- MnW2Se2S4 (100) surface in Pc, outermost layer S, subsurface W, S and Se, from the bulk band edges: HSE06 ionisation energy 4.94 eV
- KAuO2 in Pmmm, (001) surface, ending in half a plane of K over O, from the bulk band edges: HSE06 ionisation energy 2.79 eV
- Rb2ZrF6 (10-10) surface in P-3m1, outermost layer RbF, subsurface 2 F, from the bulk band edges: r2SCAN ionisation energy 7.90 eV
- BaSm2S4 (001) surface in Pnma, outermost layer S, subsurface S and Ba, from the bulk band edges: HSE06 (remark: 4f levels left out) ionisation energy 6.37 eV
- Sr2Pt3O8 (0001) surface in R-3m, outermost layer Sr, subsurface 3 O, from the bulk band edges: r2SCAN ionisation energy 2.08 eV
- AgBi3O6 in P2/m, (110) surface, ending in O over O and O, from the bulk band edges: HSE06 ionisation energy 6.29 eV
- Zn2P2S6 (001) surface in C2/m, outermost layer 3 S, subsurface P, from the bulk band edges: r2SCAN+rVV10 ionisation energy 6.31 eV
- Sm2SCl4 in C2/c, (311) surface, ending in half a plane of Cl over half a plane of Cl and SCl, from the bulk band edges: r2SCAN (remark: 4f levels left out) ionisation energy 7.26 eV
- PtSnSe in Pca21, (010) surface, ending in Se over Pt, from the bulk band edges: HSE06 ionisation energy 5.77 eV
- RbGdSe2 (10-14) surface in R-3m, outermost layer Se, subsurface RbGd, from the bulk band edges: HSE06 ionisation energy 5.03 eV
- Cs2CoF6 (111) surface in Fm-3m, outermost layer Cs, subsurface 3 F, from the bulk band edges: r2SCAN+U ionisation energy 7.49 eV
- Ba3P4 (010) surface in Fdd2, outermost layer BaP, subsurface BaP2, from the bulk band edges: HSE06 ionisation energy 3.28 eV